First-principles data

Task: estimate the HSE06 result for Cs2AgCuBrCl5 in Fmm2 (remark: doubtful: it includes the strain energy of another functional's geometry).
Answer: energy of mixing from Cs2AgCuBr6 and Cs2AgCuCl6 in the I4/mmm structure -3.889 meV/atom